First-principles data

trigonal Sn2AuZr6 [P31m, No. 157], neutral Au-on-Sn antisite, relative to the pure elements, supercell of 27 atoms by rev-vdW-DF2 (remark: doubtful: it includes the strain energy of another functional's geometry) → defect formation enthalpy ΔH_f 0.57 eV
tetragonal AlRh3 [P4/mbm, No. 127], neutral vacant Rh site (13-fold site), in the aluminum-rich limit, using a cell of 32 atoms by optPBE-vdW (remark: doubtful: it includes the strain energy of another functional's geometry) → defect formation enthalpy ΔH_f 0.98 eV
cubic Sc3SiC [Pm-3m, No. 221], neutral vacant Sc site, relative to the pure elements, supercell of 40 atoms by GAM (remark: doubtful: it includes the strain energy of another functional's geometry) → defect formation enthalpy ΔH_f 2.67 eV
rhombohedral ZrSHCl [R3m, No. 160], neutral vacant S site, relative to the pure elements, supercell of 28 atoms by HSE06+D3(BJ) (remark: doubtful: it includes the strain energy of another functional's geometry) → defect formation enthalpy ΔH_f 3.95 eV
tetragonal YLa2MgO [P4/mmm, No. 123], neutral Mg-on-La antisite, relative to the pure elements, supercell of 30 atoms by DFT (PBEsol) → defect formation enthalpy ΔH_f 1.03 eV
orthorhombic Cu2O3 (copper(III) oxide) [Cmmm, No. 65], neutral interstitial Cu, in the copper-rich limit, using a cell of 30 atoms by DFT (r2SCAN) → defect formation enthalpy ΔH_f 0.24 eV
Sc5Cu2 [C2/c], neutral Cu-on-Sc antisite (next to 2 Cu), 28-atom cell, Cu-rich by hybrid DFT (HSE06) (remark: doubtful: it includes the strain energy of another functional's geometry) → defect formation enthalpy ΔH_f 0.27 eV
monoclinic Al8P3As4Sb [Pm, No. 6], neutral Al-on-Sb antisite, relative to the pure elements, supercell of 64 atoms by DFT (PBEsol) → defect formation enthalpy ΔH_f 1.94 eV